Formula & Symmetry & Case & Functional & Remark & Result & measured \\
\hline
triclinic Au5Ag2In6Sb2 & P1, No. 1 & Pb_{In} center (site 4 of 6), 1 in 12 & v2-sregTM & - & electronic DOS in a window of about ±0.4 eV centered on the Fermi energy 0.330 states/eV per atom & - \\
monoclinic Ti2Ta2Nb2C3 & C2/m, No. 12 & - & PET-MAD-S 1.6 (machine-learned potential) & doubtful: it relaxed to a cell whose proportions differ from the given one's by over 8% & compression modulus 200 GPa & - \\
orthorhombic rubidium triiodide & Pnma, No. 62 & Na_{Rb} center, 1 in 8 & PBEsol & - & energy of substitution 0.84 eV & - \\
orthorhombic Sc2Ti6As3P & Amm2, No. 38 & - & PET-OMAD-S (machine-learned potential) & - & compression modulus 121 GPa & - \\
tetragonal Ti3InAl2 & P4/mmm, No. 123 & - & vdW-DF3-opt1 & - & electronic DOS in a window of about ±0.2 eV centered on the Fermi energy 0.866 states/eV per atom & - \\
HfZr3N4 & P4/mmm & P substituting for N (next to 6 Zr), 1 in 16 & r2SCAN & doubtful & energy of substitution 3.36 eV & - \\
CaPd4P2 & P42/mnm & (001) surface, 7.4 Å film & PBEsol & - & electronic DOS in a window of about ±0.2 eV centered on the Fermi energy 0.886 states/eV per atom & - \\
D03 Cu3Al & - & Co_{Al} center, 1 in 8 & r2SCAN & - & electronic DOS in a window of about ±0.4 eV centered on the Fermi energy 0.273 states/eV per atom; spin polarisation in the vicinity of the Fermi level -5.37 %; total spin magnetic moment of the cell 2.077 μB; maximum local spin moment 1.965 μB & - \\
(0001) rhombohedral FeCo4 surface & R-3m, No. 166 & 4.0 Å film & optB88-vdW & doubtful: it includes the strain energy of another functional's geometry & E_surf 3.03 J/m² & - \\
(100) tetragonal FeCu8 surface & I4/mmm, No. 139 & 7.6 Å film & r2SCAN & not the ground state & electronic DOS in a window of about ±0.2 eV centered on the Fermi energy 0.597 states/eV per atom; maximum local spin moment 3.151 μB & - \\
orthorhombic Mg4SeTe3 & Amm2, No. 38 & - & PBEsol & - & compression modulus 39 GPa & - \\
monoclinic cobalt phosphosulphide & P21/c, No. 14 & - & SevenNet-l3i5 (machine-learned potential) & - & E_form -0.59 eV atom⁻¹ & - \\
TiAu4 & I4/m & (101) surface, 16.9 Å film & HSE06 & - & calculated energy gap 0.00 eV & - \\
rhombohedral BaMoF6 & R-3, No. 148 & vanadium-for-Mo substitution, 1 in 4 & HSE06 & - & total spin magnetic moment of the cell 7 μB; maximum local spin moment 1.734 μB; electronic DOS in a window of about ±0.4 eV centered on the Fermi energy 0.000 states/eV per atom & - \\
epsilon-FeSi & P213 & - & r2SCAN & - & calculated energy gap 0.32 eV & band gap = 0.05 eV (B20 (ε)) \\
(100) orthorhombic YPd3Au4 surface & Immm, No. 71 & 4.0 Å film & r2SCAN & - & WF 4.46 eV & - \\
YAu5 & F-43m & neutral Y vacancy, 24-atom cell, Y-rich & PET-OMAD-S (machine-learned potential) & - & formation energy 3.92 eV & - \\
cubic Fr2KYBr6 & Fm-3m, No. 225 & - & PBEsol & doubtful & hole effective mass m_h* harmonically averaged over directions 1.704 mₑ & - \\
(101) tetragonal Tl2PtCl4Br2 surface & I4/mmm, No. 139 & 11.4 Å film & PBEsol & - & E_surf 0.06 J/m² & - \\
trirutile-type MgBi2O6 & - & Na_{Bi} center, 1 in 8 & r2SCAN & - & total spin magnetic moment of the cell 4 μB; maximum local spin moment 0.801 μB & - \\
monoclinic SrLaIr & P21/m, No. 11 & Au_{Ir} center, 1 in 8 & r2SCAN & - & lattice parameter a 5.636 angstrom; unit cell dimension b 4.667 angstrom; unit cell dimension c 7.765 angstrom; average distance from the dopant site to its 7 nearest neighbors 3.170 angstrom; relative change in volume per atom 2.344 % & - \\
monoclinic Sr2InSn & P21/m, No. 11 & - & PBEsol & without LO-TO splitting & top zone-centre optical mode 144 1/cm & - \\
(101) tetragonal EuFe2Si2 surface & I4/mmm, No. 139 & 10.9 Å film & PBEsol & - & WF 4.66 eV & - \\
tetragonal CdHg3Te4 & I-42m, No. 121 & V_{Cd}^{0} center, 32-atom cell, from the pure elements & BLYP & doubtful: it includes the strain energy of another functional's geometry & formation energy 1.30 eV & - \\
Cu2GeS3 & Cm & Ru substituting for Ge, 1 in 5 & r2SCAN & - & lattice parameter a 6.453 angstrom; unit cell dimension b 11.07 angstrom; unit cell dimension c 3.744 angstrom; average distance from the dopant site to its 4 nearest neighbors 2.245 angstrom; relative change in volume per atom -0.798 % & - \\
trigonal Pt2Ga2Al & P-3m1, No. 164 & Si_{Ga} center, 1 in 18 & r2SCAN & - & electronic DOS in a window of about ±0.4 eV centered on the Fermi energy 0.181 states/eV per atom & - \\
triclinic TaNb3P4 & P1, No. 1 & V_{P}^{0} center (site 4 of 5), 32-atom cell, from the pure elements & PBEsol & - & formation energy 4.52 eV & - \\
(0001) rhombohedral Ir2CoAl4 surface & R-3m, No. 166 & 13.3 Å film & BEEF-vdW & - & electronic DOS in a window of about ±0.2 eV centered on the Fermi energy 0.537 states/eV per atom & - \\
(100) orthorhombic Nb2Pd surface & Fmmm, No. 69 & 9.0 Å film & mBEEF & - & WF 3.80 eV & - \\
Y3Zr2N4 & P-3m1 & neutral N vacancy (site 2 of 2), 36-atom cell, from the pure elements & r2SCAN+SOC & - & formation energy 4.17 eV & - \\
trigonal Ru3Co2Ni & P3m1, No. 156 & - & PBEsol & - & electronic DOS in a window of about ±0.2 eV centered on the Fermi energy 0.948 states/eV per atom; spin polarisation in the vicinity of the Fermi level -33.02 %; Hill shear modulus 144.7 GPa; E_Hill 369.5 GPa; elastic constant C11 501.4 GPa; elastic constant C12 185.7 GPa & - \\
monoclinic MgZn3Se2TeS & Cm, No. 8 & - & PBEsol+D3 & - & mean atomic volume 23.7 Å^3/atom & - \\